First-principles data

[HISS] cubic Y2O3 (Ia-3), Sb on Y's site, on the Y site with 6 O neighbours at a mean 2.28 Å, net spin 0 μB at charge 0 and 1 μB at charge -1, in a metastable form at charge 0 (remark: one charge is never the lowest (negative U)): ΔQ in the one-dimensional configuration coordinate diagram (0/-1) = 6.10 amu^½ Å, largest atomic displacement between the 0 and -1 charge states = 0.72 Å
[r2SCAN+rVV10] (001)-oriented polar orthorhombic HfO₂ (space group Pca2_1) between short-circuited titanium-terminated TiN(111) electrodes, 8 cation planes thick, rock-salt TiN strained to fit the film, abrupt single-domain model, polarization counted from cubic fluorite, with 1/2 O added for each outermost cation at its top interface, polarized toward the top interface, at the interface that the polarization points away from (remark: not checked against measurements): interlayer spacing between the last cation layer of the film and the first electrode layer = 2.77 Å, interface-plane rumpling on the electrode side = 0.14 Å, area-normalized Bader charge of the adjacent half-electrode = 6.31 e/nm², mean O Bader charge (outermost O sites of the film) = -1.40 e, signed distance from the film's outermost cation plane to its outermost oxygen atom (outward positive) = 1.65 Å